{"compound": "SiO2", "space_group": "P42/mnm, #136", "system": "rutile-type, tension parallel to [001] (other stress components fully relaxed)", "method": "DFT (r2SCAN)", "distance between the Si-O neighbours that the load stretches most (at 12.5% tensile strain) [Å]": 1.884, "distance between the Si-O neighbours that the load stretches most (at 15% tensile strain) [Å]": 1.911}